Calculated properties

3-cation-layer brookite TiO2(010) slab in vacuum, clean slab, indexed to a 9.2 × 5.4 × 5.1 Å bulk cell
functional: r²SCAN on r²SCAN+rVV10 geometries
remark: not checked against measurements; these methods wrongly put other TiO2 phases below rutile
energy relative to bulk rutile (P42/mnm): 473.8 meV per cation
bulk energy difference ΔE (parent crystal minus P42/mnm rutile): -28.7 meV per cation